First-principles data

r2SCAN gives Be₃ZnO₄ (I4̄2m) a calculated band gap of 5.16 eV.
HSE06 gives B4 MgO a calculated band gap of 5.15 eV. As measured, MgO (Fm-3m) has a band gap of 7.8 eV (direct).
r2SCAN predicts that ordered ScTa₀.₁Nb₀.₉O₄ (P2) has a calculated band gap of 4.03 eV.
HSE06 predicts that MoTlBr₄ (P2₁/c) has a calculated band gap of 3.12 eV.
r2SCAN+rVV10 gives Sr₁₁Sb₁₀ (Immm) a calculated band gap of 0.00 eV.
HSE06 predicts that La₆TeO₁₂ (R3̄) has a calculated band gap of 4.58 eV.
an optimally tuned hybrid with spin-orbit coupling gives Tl2ReTcSe4 (R-3) a calculated band gap of 1.21 eV.
HSE06 predicts that Nb₄Li₂O₁₁ (R3̄c) has a calculated band gap of 4.16 eV.
HSE06 gives TaTh₂AlSrO₉ (P2₁) a calculated band gap of 5.54 eV.
r2SCAN gives LuIr2Be2 (I4/mmm) a calculated band gap of 0.00 eV.
HSE06+D3 gives SF4 (P-421m) a calculated band gap of 6.96 eV.
HSE06 gives NiNa₂C₄ (C2/m) a calculated band gap of 2.28 eV.
DD-r2SCANH predicts that MgKPO₄ (Pna2₁) has a calculated band gap of 9.18 eV.
DD-RSH-CAM with spin-orbit coupling predicts that AgBiHg2Ti4O12 (Immm) has a calculated band gap of 2.80 eV.
r2SCAN+U gives MoO₃ (P6₃cm) a calculated band gap of 2.42 eV. Measurements on MoO3 (α) find a band gap of 3.0 eV (approximate, reported values vary from 2.7 to 3.2 eV).
HSE06 predicts that TiRbF₅ (Imma) has a calculated band gap of 6.25 eV.